Computed values

transition-state theory on rev-vdW-DF2//r2SCAN+rVV10 predicts that NH3 adsorbed on a full inhibitor layer of bis(dimethylamino)dimethylsilane (bound by SiMe2(NMe2)2 + H* → SiC4H12N* + C2H7N; 0.7 per nm²) on methylated amorphous SiO2 (a model of SiOCH), with 2.8 Si-CH3 and 1.4 OH per nm² (1.45 nm² cell, gas at 10 Pa) (remark: r2SCAN+rVV10 missed its lab check on layers' densities and losses; one patch of a glass that a learned potential made; the slab may have a lower form) has a log10 of the equilibrium fractional coverage of the molecular (non-dissociated) precursor state at 250 °C, ignoring its reactions of -7.2.